DFT results

interfacial Si dangling bond with two Si and one Ge neighbours at SiO2 on Si0.75Ge0.25(110) coherently strained to Si, 0.8 Å into the Si0.75Ge0.25 from interface 2, total charge 0, reaction: Si• + H2O → Si-OH + H
functional: r2SCAN + harmonic transition-state theory
remark: one path at one site in one model; the bonds that change differ from those named; the released atom ends up bonded, not free; only H's modes are counted; no tunnelling; not checked against measurements
kinetic isotope effect on the reverse rate constant, kH/kD, at 125 °C: 2.0
kinetic isotope effect on the reverse rate constant, kH/kD, at 400 °C: 1.6

Ga DB (As_2O back-bonded) near Al2O3/GaAs(001) with Ga termination, 0.8 Å into the GaAs from interface 1, the upper cation-terminated (001) face of GaAs against Al2O3, total charge 0, reaction: among the atoms of Ga-H + HF, a step that breaks Ga-H, Al-O, Al-O, O-Al and F-H and forms Ga-O, O-Al, O-Al, Al-F, Al-F, Al-O, Al-O and H-H
functional: r2SCAN + harmonic transition-state theory
remark: one path at one site in one model; a more direct path may be much lower; the products have a lower arrangement; only H's modes are counted, with one too many at the saddle; no tunnelling; not checked against measurements
kinetic isotope effect on the reverse rate constant, kH/kD, at 125 °C: 0.9
kinetic isotope effect on the reverse rate constant, kH/kD, at 400 °C: 1.1

an O vacancy near the interface of GeO2 on Ge(001), 1.9 Å into the amorphous GeO2 from interface 1, total charge +1, reaction: Ge-H-Ge → Ge-Ge + H on a nearby anion
functional: r2SCAN + harmonic transition-state theory
remark: one path at one site in one model; the products have a lower arrangement; only H's modes are counted; no tunnelling; not checked against measurements
kinetic isotope effect on the reverse rate constant, kH/kD, at 125 °C: 4.8
kinetic isotope effect on the reverse rate constant, kH/kD, at 400 °C: 2.6